formula; system; method; remark; effective coordination number of Mg; mean bond length of Mg [Å]; effective coordination number of Hf; mean bond length of Hf [Å]; effective coordination number of Zr; mean bond length of Zr [Å]
Mg-doped t-Hf0.5Zr0.5O2 (P42/nmc) with 3.12% cation substitution, 1.56% charge-compensating and 1.56% uncompensated O vacancies per O site; fully relaxed, single Zr16Hf15MgO62 SQS; r²SCAN+rVV10; the atoms moved further after the cell was relaxed, which leaves some stress; 5.1; 2.102; 6.5; 2.126; 6.5; 2.153